Calculated properties

[DFT (r2SCAN)] Mg3Au2Ga2 (Cmmm): absorption of a small sphere in water (400 to 700 nm) = 12 μm²/μm³, absorption of a small sphere in water (700 to 1350 nm) = 1.8 μm²/μm³
[DFT (r2SCAN)] gold zirconium sulfide AuZr2S4 (Fd-3m, no. 227): absorption of a small sphere in water (400 to 700 nm) = 13 μm²/μm³, absorption of a small sphere in water (700 to 1350 nm) = 4.6 μm²/μm³
[DFT (r2SCAN)] MoMn2Co (Fm-3m): absorption of a small sphere in water (400 to 700 nm) = 7.6 μm²/μm³, absorption of a small sphere in water (700 to 1350 nm) = 2.5 μm²/μm³
[DFT (r2SCAN)] intermetallic Ta5CrMn4 (P4/mmm, no. 123): absorption of a small sphere in water (400 to 700 nm) = 7.2 μm²/μm³, absorption of a small sphere in water (700 to 1350 nm) = 3.2 μm²/μm³
[r2SCAN+U] NiRhO2 (Pmmm): absorption of a small sphere in water (400 to 700 nm) = 19 μm²/μm³, absorption of a small sphere in water (700 to 1350 nm) = 4.3 μm²/μm³
[DFT (r2SCAN)] CeNi (Cmcm): absorption of a small sphere in water (400 to 700 nm) = 13 μm²/μm³, absorption of a small sphere in water (700 to 1350 nm) = 4.9 μm²/μm³
[DFT (r2SCAN)] intermetallic BaCu3Zn9 (C2/m, no. 12): absorption of a small sphere in water (400 to 700 nm) = 14 μm²/μm³, absorption of a small sphere in water (700 to 1350 nm) = 3.2 μm²/μm³
[DFT (r2SCAN)] intermetallic Na5Sn2 (R-3m, no. 166): absorption of a small sphere in water (400 to 700 nm) = 11 μm²/μm³, absorption of a small sphere in water (700 to 1350 nm) = 8.3 μm²/μm³
[DFT (r2SCAN)] CaY2InO (P4/mmm): absorption of a small sphere in water (400 to 700 nm) = 20 μm²/μm³, absorption of a small sphere in water (700 to 1350 nm) = 3.9 μm²/μm³
[DFT (r2SCAN)] intermetallic Ca2NiIn2 (C2/m, no. 12): absorption of a small sphere in water (400 to 700 nm) = 26 μm²/μm³, absorption of a small sphere in water (700 to 1350 nm) = 5.6 μm²/μm³
[DFT (r2SCAN)] hcp Cu (P63/mmc): absorption of a small sphere in water (400 to 700 nm) = 22 μm²/μm³, absorption of a small sphere in water (700 to 1350 nm) = 3.6 μm²/μm³
[DFT (r2SCAN)] calcium copper phosphide CaCu4P3 (P4/mmm, no. 123): absorption of a small sphere in water (400 to 700 nm) = 9.2 μm²/μm³, absorption of a small sphere in water (700 to 1350 nm) = 13 μm²/μm³
[DFT (r2SCAN)] NpAu2Si2 (I4/mmm): absorption of a small sphere in water (400 to 700 nm) = 14 μm²/μm³, absorption of a small sphere in water (700 to 1350 nm) = 5.4 μm²/μm³
[DFT (r2SCAN)] titanium silicide Ti3Si4 (Cmcm, no. 63): absorption of a small sphere in water (400 to 700 nm) = 12 μm²/μm³, absorption of a small sphere in water (700 to 1350 nm) = 4.8 μm²/μm³
[DFT (r2SCAN)] intermetallic Y5Ni6 (Cmmm, no. 65): absorption of a small sphere in water (400 to 700 nm) = 16 μm²/μm³, absorption of a small sphere in water (700 to 1350 nm) = 4.8 μm²/μm³
[DFT (r2SCAN)] HfTiNb14 (Cmmm): absorption of a small sphere in water (400 to 700 nm) = 15 μm²/μm³, absorption of a small sphere in water (700 to 1350 nm) = 3.5 μm²/μm³